## AgCu2PS4 in Pmn2_1, Au on the Cu site, 1 out of 8
PBEsol results
remark: doubtful: the cell isn't fully relaxed
calculated maximum gap around the Fermi energy: 1.163 eV
calculated energy gap between occupied and unoccupied states: 1.163 eV